Simulation summary

Σ11 (554)/(-1-18)[1-10] asymmetric tilt grain boundary in bcc Nb; PBEsol + Landauer transport (remark: the same calculation in r2SCAN missed its lab check); area-specific resistance: 0.657 fΩ m²; electron reflection coefficient R (mean), (554) side incidence: 55.3 %; electron reflection coefficient R (mean), (-1-18) side incidence: 56.4 %; G/A (Landauer): 0.8497 ×10¹⁵ S/m²
Σ21 (4-21)[11-2] symmetric tilt grain boundary in fcc Rh; LAK + Landauer transport (remark: the same calculation in r2SCAN missed its lab check); area-specific resistance: 0.305 fΩ m²; mean reflection coefficient for electrons: 41.9 %; G/A (Landauer): 1.374 ×10¹⁵ S/m²
Σ51 (772)[1-10] symmetric tilt grain boundary in bcc W; PBEsol + Landauer transport (remark: the same calculation in r2SCAN missed its lab check); area-specific resistance: 1.51 fΩ m²; mean reflection coefficient for electrons: 57.6 %; G/A (Landauer): 0.3816 ×10¹⁵ S/m²
antiphase boundary on (0 0 1) with displacement vector 1/2[1 0 0] in fluorite CoSi2; LAK + Landauer transport (remark: the same calculation in r2SCAN missed its lab check on pure metals' clean boundaries); area-specific resistance: 1.33 fΩ m²; mean reflection coefficient for electrons: 50.9 %; G/A (Landauer): 0.3828 ×10¹⁵ S/m²
fcc Ir(111) / D022 Al3Nb(112) junction, stacking from bottom to top, 13:3 coincidence cell, strain ≤ 2.2%, close-packed rows rotated by 21° from one crystal to the next; r²SCAN + Landauer transport (remark: this method missed its lab check on sharp joins of pure metals; an idealized interface; sensitive to the cell, as the crystal has few channels); area-specific resistance: 8.60 fΩ m²; mean probability of electron backscattering into the lower Ir for incidence from that side: 96.3 %; mean electron reflection probability for incidence from the upper Al3Nb: 24.8 %; G/A (Landauer): 0.07039 ×10¹⁵ S/m²
(20-25) twin boundary in WC-type WC; LAK + Landauer transport (remark: the same calculation in r2SCAN missed its lab check on pure metals' clean boundaries; a lower structure may exist); area-specific resistance: 18.8 fΩ m²; mean reflection coefficient for electrons: 79.2 %; G/A (Landauer): 0.04211 ×10¹⁵ S/m²
the Σ99 (771)[1-10] symmetric tilt grain boundary in fcc Au; PBEsol + spin-orbit coupling + Landauer transport (remark: the same calculation in r2SCAN missed its lab check; a lower structure may exist; may depend on the cell's size); area-specific resistance: 0.121 fΩ m²; mean reflection coefficient for electrons: 9.79 %; G/A (Landauer): 0.8075 ×10¹⁵ S/m²
asymmetric 34.3° tilt grain boundary about [110], (-6 6 5)/(1 -1 -3) in bcc Mo; PBEsol + Landauer transport (remark: the same calculation in r2SCAN missed its lab check); area-specific resistance: 0.945 fΩ m²; electron reflection coefficient R (mean), (-6 6 5) side incidence: 53.9 %; electron reflection coefficient R (mean), (1 -1 -3) side incidence: 54.8 %; G/A (Landauer): 0.5751 ×10¹⁵ S/m²
bcc Mo(110)/Ti-terminated NaCl-type TiN(111) (7 atomic layers)/bcc Mo(110) stack, bottom layer first, 10, 9 and 10 surface cells matched in that order, strain at most 0.9%, close-packed rows parallel; r²SCAN + Landauer transport (remark: this method missed its lab check on sharp joins of pure metals; an idealized interface); area-specific resistance: 2.33 fΩ m²; mean reflection coefficient for electrons: 72.7 %; G/A (Landauer): 0.3121 ×10¹⁵ S/m²
C40 VSi2(0001) / 7 atomic planes of Ta-terminated rock-salt TaN(111) / C40 VSi2(0001) junction, bottom-to-top order, 3:7:3 commensurate interface supercell (surface cells per layer), max. strain 3.1%, layer-to-layer twist of close-packed rows 18°, then 18°; PBEsol + Landauer transport (remark: the same calculation in r2SCAN missed its lab check on sharp joins of pure metals; an idealized interface); area-specific resistance: 4.82 fΩ m²; mean reflection coefficient for electrons: 66.1 %; G/A (Landauer): 0.1372 ×10¹⁵ S/m²
12.7°/[110] asymmetric tilt boundary joining the (-6 6 7) plane of one grain to the (-7 7 5) plane of the other in CsCl-type RuAl; LAK + Landauer transport (remark: the same calculation in r2SCAN missed its lab check on pure metals' clean boundaries; a form of nearly equal energy has another resistance; may not be converged); area-specific resistance: 0.733 fΩ m²; electron reflection coefficient R (mean), (-6 6 7) side incidence: 50.4 %; electron reflection coefficient R (mean), (-7 7 5) side incidence: 50.3 %; G/A (Landauer): 0.6866 ×10¹⁵ S/m²
asymmetric 52.2° grain boundary (3 -4 0)/(2 -11 10) (Σ75) in CsCl-type OsAl; PBEsol + spin-orbit coupling + Landauer transport (remark: the same calculation in r2SCAN missed its lab check on pure metals' clean boundaries; may not be converged); area-specific resistance: 1.33 fΩ m²; mean reflection coefficient for electrons: 62.5 %; G/A (Landauer): 0.4678 ×10¹⁵ S/m²
the Σ13 (320) twin boundary in B20 CoSi; PBEsol + Landauer transport (remark: the same calculation in r2SCAN missed its lab check on pure metals' clean boundaries; sensitive to the cell, as the crystal has few channels; its magnetic state is unsure); area-specific resistance: 47.6 fΩ m²; mean reflection coefficient for electrons: 78.2 %; G/A (Landauer): 0.01643 ×10¹⁵ S/m²
the Σ77 (8-23)[11-2] symmetric tilt grain boundary in fcc Ir; r²SCAN + Landauer transport (remark: this method missed its lab check); area-specific resistance: 0.433 fΩ m²; mean reflection coefficient for electrons: 46.9 %; G/A (Landauer): 1.082 ×10¹⁵ S/m²
Ta-terminated rock-salt TaN(111) / L12 Al3Sc(111) junction, stacking from bottom to top, 13:4 coincidence cell, strain ≤ 1.6%, close-packed rows rotated by 14° from one crystal to the next; PBEsol + Landauer transport (remark: the same calculation in r2SCAN missed its lab check on sharp joins of pure metals; an idealized interface); area-specific resistance: 2.00 fΩ m²; mean electron reflection coefficient for incidence from the bottom TaN layer: 81.3 %; mean electron reflection probability for incidence from the upper Al3Sc: 42.7 %; G/A (Landauer): 0.3094 ×10¹⁵ S/m²
NiSi2/F/NiSi2 stack (fluorite (111) leads, both Si-terminated, 8 F atoms/nm²), order bottom → top, close-packed rows parallel, leads in twin relation; PBEsol + Landauer transport (remark: the same calculation in r2SCAN missed its lab check on sharp joins of pure metals; an idealized interface; a lower structure may exist); area-specific resistance: 10.8 fΩ m²; mean reflection coefficient for electrons: 86.8 %; G/A (Landauer): 0.08072 ×10¹⁵ S/m²
hcp Ru(0001) / Ir2Si-terminated MnP-type IrSi(101) junction, layers bottom-up, 12:3 surface cells, max. strain 2.1%, close-packed directions parallel; LAK + Landauer transport (remark: the same calculation in r2SCAN missed its lab check on sharp joins of pure metals; an idealized interface; may not be converged); area-specific resistance: 5.61 fΩ m²; mean probability of electron backscattering into the lower Ru for incidence from that side: 92.7 %; mean electron reflection probability for incidence from the upper IrSi: 43.9 %; G/A (Landauer): 0.1218 ×10¹⁵ S/m²
asymmetric 60° (-9 3 4)/(-5 -1 20) GB in C11b-MoSi2; LAK + Landauer transport (remark: the same calculation in r2SCAN missed its lab check on pure metals' clean boundaries; a lower structure may exist; sensitive to the cell, as the crystal has few channels; a form of nearly equal energy has another resistance; may not be converged); area-specific resistance: 26.2 fΩ m²; electron reflection coefficient R (mean), (-9 3 4) side incidence: 73.0 %; electron reflection coefficient R (mean), (-5 -1 20) side incidence: 76.4 %; G/A (Landauer): 0.02853 ×10¹⁵ S/m²
twin boundary on the (21-32) plane of hcp Hf; PBEsol + Landauer transport (remark: the same calculation in r2SCAN missed its lab check; the boundary changed form in its last relaxation); area-specific resistance: 2.49 fΩ m²; mean reflection coefficient for electrons: 57.0 %; G/A (Landauer): 0.2285 ×10¹⁵ S/m²
the (10-14) twin boundary in WC-type MoP; r²SCAN + Landauer transport (remark: this method missed its lab check on pure metals' clean boundaries; a lower structure may exist; may not be converged); area-specific resistance: 1.81 fΩ m²; mean reflection coefficient for electrons: 56.9 %; G/A (Landauer): 0.3152 ×10¹⁵ S/m²
bcc Ta Σ3[1-10](77-2)/(1 1 10) ATGB; LAK + Landauer transport (remark: the same calculation in r2SCAN missed its lab check); area-specific resistance: 0.640 fΩ m²; electron reflection coefficient R (mean), (77-2) side incidence: 50.7 %; electron reflection coefficient R (mean), (1 1 10) side incidence: 52.3 %; G/A (Landauer): 0.8042 ×10¹⁵ S/m²
the B20 CoSi(001) / about 10 Å of melt-quenched TiN / B20 CoSi(001) junction, the lowest in energy of 3 small samples, listed from the bottom up, close-packed rows parallel; LDA + Landauer transport (remark: the same calculation in r2SCAN missed its lab check on sharp joins of pure metals; a learned potential made the glass; the film is partly ordered; sensitive to the cell, as the crystal has few channels; its magnetic state is unsure); area-specific resistance: 54.8 fΩ m²; mean reflection coefficient for electrons: 81.0 %; G/A (Landauer): 0.01479 ×10¹⁵ S/m²
bcc Mo(110) / 4 atomic planes of bcc Ta(110) / bcc W(110) junction, bottom-to-top order, ≤2.7% strain, close-packed directions aligned; PBEsol + spin-orbit coupling + Landauer transport (remark: the same calculation in r2SCAN missed its lab check on sharp joins of pure metals; an idealized interface); area-specific resistance: 1.45 fΩ m²; mean probability of electron backscattering into the lower Mo for incidence from that side: 66.4 %; mean electron reflection probability for incidence from the upper W: 45.5 %; G/A (Landauer): 0.3849 ×10¹⁵ S/m²
the Σ89 (850)[001] symmetric tilt grain boundary in fcc Cu; r²SCAN + Landauer transport (remark: this method missed its lab check); area-specific resistance: 0.128 fΩ m²; mean reflection coefficient for electrons: 13.0 %; G/A (Landauer): 1.014 ×10¹⁵ S/m²